Calculated properties

Calculations on a C atom (in C2H5S, which has no bond to the surface; bonded to 2 H, C and S) of the adsorbed product of the step OH* + EtSH → SEt* + H2O on MgO(111) after surface hydroxylation, with 13.1 OH/nm² in bridging positions (coverage 1.09 per nm²) with r2SCAN ΔSCF on r2SCAN+rVV10 geometries (remark: its lab check passed, but had no case like this; the product may have lower forms) yield a C 1s BE (vs. E_vac of the adsorbate-free surface, one-point calibration to experiment) of 288.25 eV.

With r2SCAN-D4//ωB97X-D3(BJ), we obtain for FeH⁻ formation through loss of neutral CO in DEA to gaseous FeH(CO) (remark: not checked against measurements) a thermodynamic threshold energy at 0 K of 1.05 eV.

Calculations on MoO2Cl2 adsorbed on a full inhibitor layer of butyltrihydroxysilane (bound by Si(nBu)(OH)3 + OH* → SiC4H11O3* + H2O; 3.6 per nm²), less one molecule per cell, on amorphous Al₂O₃ surface with an OH density of 7.2 nm⁻² (1.11 nm² cell) with transition-state theory on ωB97M-V//r2SCAN+rVV10 (remark: not checked against measurements; one patch of a glass that a learned potential made; the reference layer relaxed to a lower form; the slab has a lower form; with estimated vibrations) yield an Arrhenius activation energy for molecular desorption (400 °C) of 0.80 eV, a log10[k_des,mol (s⁻¹)] at 250 °C of 9.6, a log10[k_des,mol (s⁻¹)] at 400 °C of 11.3 and a log10[k_des,mol (s⁻¹)] at 550 °C of 12.4.

Calculations on the Σ5 (430)/(100)[001] asymmetric tilt grain boundary in bcc Mo with RPBE (remark: the same calculation in r2SCAN missed its lab check) yield a GBE (grain boundary energy) of 1.932 J/m2.